Formula & Space group & Case & Method & Result \\
\hline
SnSiGe2 & Fmm2 & +4.5% biaxial strain in the (010) plane & PBEsol & mean atomic volume 27.2 A^3/atom \\
Ba$_2$ZnSeO$_6$ & Fm$\bar{3}$m & +1.2% biaxial strain in the (001) plane & r2SCAN+D3(BJ) & mean atomic volume 12.6 A^3/atom \\
LiNbO3-type ZnSnO$_3$ & R3c & +1% biaxial strain in the (11-20) plane & PET-OMAD-S+D3(BJ) (machine-learned potential) & energy difference ΔE with respect to the unstrained lattice 1.924 meV atom⁻¹; average in-plane stress (σ$_{xx}$ + σ$_{yy}$)/2 (tensile > 0) 2.716 GPa \\
intermetallic Zr$_3$Rh & Pm$\bar{3}$n & - & SevenNet-0 (machine-learned potential) & Hill shear modulus 10.02 GPa; Hill Young's modulus E$_H$ 29.24 GPa; c$_{11}$ 136.2 GPa; c$_{12}$ 110.5 GPa; c$_{44}$ 8.48 GPa; ν$_H$ 0.459 \\